Ca3Al2Sb4 [Pnnm] by DFT (r2SCAN) -> V/N 29.4 Å³ per atom
Li5Fe5Cr2O12 [C2] by HSE06, on the structure from r²SCAN+U, of the electrons alone, at long wavelengths -> double refraction 0.169, real part of the refractive index 2.292
hafnium diarsenide [Pnma] by r²SCAN+rVV10 -> modulus of rigidity 83 GPa, Young's modulus 204 GPa
Sc4IrIn3 [P4/mmm] by r²SCAN+rVV10 -> E_form -0.70 eV per atom
LiTa3O8 [C2/c], (110) surface by DFT (r2SCAN) -> specific surface energy 1.01 J m-2
rhombohedral bismuth(III) selenide by r²SCAN+rVV10 -> modulus of rigidity 20 GPa, Young's modulus 51 GPa; vs experimental value: Bi2Se3 (R-3m): Young's modulus 58.6 GPa (film, polycrystalline, (00l)-textured, nanoindentation)
BiInS3 [P21/m] by r²SCAN's bands fitted to HSE06's (with spin-orbit coupling) -> HSE06+SOC band gap of the bands used 1.39 eV
Ti4O [P2/c] by DFT (r2SCAN) -> volumetric mass density 4.81 g/cm^3, formation energy ΔEcp relative to the most competing phases 19 meV per atom, cohesive energy 5.53 eV per atom, density of states at the Fermi level 0.67 per eV per atom
ErAgO2 [R-3m] by Boltzmann equation in r²SCAN -> relative coherence contribution to the lattice thermal conductivity at room temperature (BTE, r2SCAN) 0.76 %, anisotropy factor κ_lat(max)/κ_lat(min) at room temperature from the BTE with the r2SCAN meta-GGA 1.17, lowest directional κL at room temperature (r2SCAN, phonon BTE) 12.16 W/(m·K), average frequency-normalised phonon linewidth at room temperature (Boltzmann transport, r2SCAN) 2.16 %, directionally averaged lattice contribution to the thermal conductivity at room temperature (DFT, r2SCAN) 12.8 W/(m·K)
Cu2ZnSiTe4 [I-42m] by AMSET without the carriers' screening of phonons (r²SCAN's bands fitted to HSE06's, with spin-orbit coupling) -> thermoelectric power from AMSET for 10¹⁹ electrons/cm³ at 900 K -328 uV/K, Fröhlich scattering rate for electrons in the pristine material at 900 K 39.6 per ps
ThHg6 [R-3] by DFT (r2SCAN) -> V/N 25.0 Å³ per atom
Pb2Sb2O7 [Ima2] by DFT (r2SCAN) -> E_form -1.50 eV per atom